Calculated properties

We ran rev-vdW-DF2 on NbWS3Te (P3m1, no. 156) (-3% biaxial strain in the (0001) plane, other dimensions held) and found that its computed VBM–CBM gap is 0.00 eV. When K2NaScF6 (P4/mmm, no. 123) is calculated with DFT (PBE), the computed VBM–CBM gap is 4.93 eV.